DFT results

Task: estimate the r²SCAN result for CaB₂Te₄ (I4/m).
Answer: effective mass of electrons 0.48 m0

Q: What does GGA-PBEsol give for Cs₂PdO₂ (Immm)?
A: The effective mass of electrons is 1.12 m0.